Simulation summary

Task: estimate the hybrid DFT (HSE06) result for O replacing Se next to O replacing Se (OSe–OSe) in 2H-tungsten diselenide (2H polytype, at the measured lattice, charge 0, D3h symmetry, local vibrational mode: the 3rd highest of 4, shared by the defect's O and O, 2-fold degenerate).
Answer: harmonic wavenumber 492 cm⁻¹